Simulation summary

DFT-PBEsol gives the Al2GeSe(110) surface (I-42d) (8.1 Å film) a surface formation energy of 0.67 J/m^2.